ZrO$_{2}$:Ti (Pca2₁, Ti on 6.25% of cation sites), ε = -3% (biaxial), (111) film, Zr$_{30}$Ti$_{2}$O$_{64}$ SQS supercell, uniform P reversal along the tetragonal-mediated path; LDA (remark: the same calculation in r2SCAN+rVV10 missed its lab check; real films switch at far lower fields); E$_{c}$ (intrinsic, max. path slope, forward): 8.0 MV/cm; theoretical intrinsic coercivity from the steepest slope of the polarization-reversal path, backward: 11.1 MV/cm
perovskite SrTiO$_{3}$:La,Al (1 La_Sr + 1 Al_Ti per 4 f.u.), lowest-energy configuration found, (111) film under +2% biaxial strain, space group P1; HSE06 on r2SCAN+rVV10 geometries (remark: not checked against measurements; for one orientation of the dopants); calculated band gap E$_{g}$: 3.53 eV
an isolated pair of neutral K and Fe atoms, lowest electronic state found, the interaction energy over the bare nuclei's repulsion; scalar-relativistic r2SCAN (remark: not checked against measurements); φ(r = 0.5 Å): 0.0668; φ(r = 0.6 Å): 0.0446; φ(r = 0.7 Å): 0.0283; φ(r = 0.8 Å): 0.0187; φ(r = 0.9 Å): 0.0130; φ(r = 1 Å): 0.00927
bare Ru(0001), F atom (bonded to 3 Ru of the surface; one of 2 alike) of reacted NF3 (split into N (on Ru) and 3 × F (on Ru)), coverage 0.99 per nm²; r2SCAN ΔSCF on r2SCAN+rVV10 geometries (remark: not checked against measurements; other products may be lower); F 1s BE shift (after adding the work function of the surface without adsorbates, reference: F attached to N in NF$_{3}$ vapor): -6.65 eV; F 1s binding-energy shift excluding final-state relaxation, relative to F bound to N in gaseous NF$_{3}$ and aligned to the vacuum level by adding the adsorbate-free work function: -2.46 eV; final-state term of ΔBE(F 1s) vs. F bonded to N in gas-phase NF$_{3}$, after adding the work function Φ of the adsorbate-free surface: -4.19 eV
wurtzite Zn$_{0.67}$Mg$_{0.33}$O doped with Ti (2.08% of cation sites), charge-compensated by cation vacancies (2.08% of cation sites), zero pressure, one Zn$_{30}$Mg$_{16}$TiO$_{48}$ SQS; PBEsol (remark: the same calculation in HSE06 missed its lab check); calculated band gap E$_{g}$ (counting any defect levels): 1.23 eV
AlFI$_{3}$ adsorbed on the (110) facet of Al$_{3}$Ti with Al as the terminating layer; optB88-vdW//rev-vdW-DF2 (remark: the same calculation in rev-vdW-DF2 missed its lab check); energy of formation from Al(s), HF(g), HI(g) and H$_{2}$(g): -6.60 eV
the reaction CH3C(CH)OH* → CH3C(CH)O* + H* on Si-terminated CoSi2(111); RPBE//rev-vdW-DF2; transition-state energy relative to the adsorbed reactant: 0.52 eV
gaseous Zr(SH)⁺, triplet, cation of: (sulfanyl)zirconium; ωB97X-D3(BJ); zero point energy (ZPE): 0.218 eV